Computed values

compound  space group  case  method  average outward relaxation of the first-neighbor shell around the defect [Å]  greatest distance moved by any host atom [Å]
ScInO3  R-3, rhombohedral  v_{Sc}⁰ defect, 40-atom supercell  r2SCAN  0.216  0.289
PtSTe  P-3m1  neutral S-on-Pt antisite (next to 6 S), 24-atom cell  r2SCAN+D3(BJ)  0.202  0.472
ordered WS0.5Se1.5  P-6m2, hexagonal  Se_{S}⁰ defect, 36-atom supercell  PBE+D3(BJ)  0.042  0.046
In3NPAs  Imm2, orthorhombic  v_{In}⁰ defect (next to 2 N and 2 P), 30-atom supercell  PBEsol  -0.193  0.829
Al3AsSb2  Cm, monoclinic  v_{Sb}⁰ defect, biaxial ε∥ = -1% on (001), 30 atoms/cell  PBE  -0.319  0.706
GeSi3O8  Cmmm  neutral O vacancy (site 3 of 3), 24-atom cell  r2SCAN  -0.029  0.079
Ag2InGaSe4  C2  neutral Se-on-In antisite, under +2.4% of biaxial strain in the (110) plane, 32-atom cell  PBEsol  0.086  0.352
Y2LuScO6  R3, rhombohedral  Sc_{Y}⁰ defect (site 1 of 2), 30-atom supercell  r2SCAN  -0.118  0.149
CdHfO3  R32  neutral Hf-on-Cd antisite, 30-atom cell  PBE  -0.380  0.705
GaAlNAs  P3m1, trigonal  v_{N}⁰ defect, 36-atom supercell  r2SCAN  -0.119  0.805
Si2CGe  P3m1, trigonal  v_{Ge}⁰ defect (site 1 of 2), 32-atom supercell  PBE  -0.555  1.803
In3Al2PAs4  Cm  neutral P-on-As antisite (next to 1 Al and 3 In), 30-atom cell  PBEsol  -0.064  0.072
TaWN2  P-6m2, hexagonal  v_{Ta}⁰ defect, 36-atom supercell  PBEsol  0.070  0.087
TiSnS4  P-3m1, trigonal  v_{S}⁰ defect (next to 3 Sn), 24-atom supercell  PBE+D3(BJ)  -0.045  0.770
Co2NiSi6  Immm, orthorhombic  Co_{Ni}⁰ defect, 36-atom supercell  PBE  -0.025  0.029
In2GaAl3N6  Cm, monoclinic  Ga_{Al}⁰ defect (site 3 of 3), 36-atom supercell  PBE  0.056  0.067